At the r2SCAN+rVV10 level, GaAl₄Sb₅ in Imm2 shows a volume per atom of 29.0 Å^3/atom.
According to r2SCAN+rVV10, Na₂BeTe₂ in Ibam has a volume per atom of 26.0 Å^3/atom.